Calculated properties

| Formula | Case | Method | Remark | E(slab with both reactants co-adsorbed) − E(slab) − ΣE(isolated molecules) [eV] | Reaction energy ΔE_r (free reactants → free products) [eV] | ΔE_r for the most favorable site identified (isolated reactants → isolated products) [eV] | Energy of reaction from infinitely separated reactants to surface-bound products prior to desorption [eV] |
|---|---|---|---|---|---|---|---|
| (10-10) face of α-quartz SiO2 carrying 7.6 vicinal silanol groups per nm² | etch step (*O)2Si(OH)2 + H2O(g) + H2O(g) → (*O)Si(OH)3 + *OH + H2O(g) (H2O breaking the Si-O back bond, with a second H2O as the proton's relay; once the site has reacted with 1 H2O), cell area 1.31 nm² | r²SCAN+rVV10 | not checked against measurements | -1.38 | 0.18 | -0.38 | -0.37 |